{"compound": "2H-WSe₂", "system": "Hᵢ–O_{Se}, 2H polytype, at the measured lattice, charge -1, atom: Se with 3 W at 2.52 Å, 3.3 Å from the defect", "method": "HSE06 ΔSCF on r2SCAN geometries", "remark": "such values missed their lab check, which had only other elements", "core-level Se 3d binding-energy shift (relative to the perfect crystal) [eV]": -0.58}
{"compound": "CCHC(O)CHC on Ru(0001)", "method": "optB88-vdW//rev-vdW-DF2", "remark": "the same calculation in rev-vdW-DF2 missed its lab check", "formation energy (against CH4(g), H2O(g) and H2(g)) [eV]": 4.92}